Computed values

Formula; Space group; Functional; ρ [g/cm³]; Nearest-neighbor distance averaged over all atoms [angstrom]; Unit cell dimension a [angstrom]; Lattice constant b [angstrom]; Unit cell dimension c [angstrom]; Average distance from S to its 4 nearest neighbors [angstrom]
orthorhombic ordered Mg0.5Hg0.5Se0.25S0.75; Fmm2; PBEsol; 5.239; 2.488; 8.315; 8.332; 11.44; 2.502